First-principles data

| formula | symmetry | system | functional | mean distance to the nearest neighbour [Å] | distance between the film's outermost nuclei [Å] | shortest distance between two atoms [Å] |
|---|---|---|---|---|---|---|
| Ti<sub>2</sub>CN | R-3m | (11-20)-oriented surface, 9.0 Å film | DFT (PBEsol) | 2.046 | 7.573 | 1.985 |
| GaAlAs<sub>2</sub> | P3m1 | (11-20)-oriented surface, 10.0 Å film | DFT (PBEsol) | 2.441 | 8.436 | 2.406 |
| Ru2GeSi | P21 | (001) surface, 9.7 Å film | DFT (PBE) | 2.412 | 8.719 | 2.336 |
| Ge<sub>2</sub>Sb<sub>2</sub>Te<sub>5</sub> | Cm | (0 1 0)-oriented surface, 6.0 Å film | r2SCAN meta-GGA | 2.759 | 3.440 | 2.699 |
| rock-salt TiN | Fm-3m | (001) surface, 8.4 Å film | DFT (PBEsol) | 2.036 | 6.402 | 1.968 |
| Co<sub>3</sub>Cu<sub>2</sub> | C2/m | (0 0 1)-oriented surface, 3.9 Å film | DFT (PBEsol) | 2.348 | 3.119 | 2.285 |
| PtCu<sub>5</sub> | P-3m1 | (10-10)-oriented surface, 4.5 Å film | DFT (PBEsol) | 2.447 | 3.318 | 2.400 |
| TiW5 | Cmmm | (010) surface, 6.7 Å film | DFT (PBE) | 2.717 | 4.472 | 2.692 |